First-principles data

formula	space group	functional	result
rubidium potassium magnesium bromide Rb<sub>3</sub>K<sub>3</sub>MgBr<sub>8</sub>	R-3m	HSE06	computed minimum direct band gap 5.32 eV; computed electronic band gap E<sub>g</sub> with SOC included 5.16 eV; computed lowest direct energy gap with spin–orbit effects 5.16 eV
ordered BeSnAs<sub>0.5</sub>P<sub>1.5</sub>	C2	HSE06	computed minimum direct band gap 1.61 eV; computed electronic band gap E<sub>g</sub> with SOC included 1.44 eV; computed lowest direct energy gap with spin–orbit effects 1.58 eV
PuTcF7	P21	r2SCAN+U	computed minimum direct band gap 1.09 eV
strontium scandium niobium oxide Sr<sub>2</sub>ScNbO<sub>6</sub>	P2<sub>1</sub>/c	HSE06	computed minimum direct band gap 4.61 eV; computed electronic band gap E<sub>g</sub> with SOC included 4.57 eV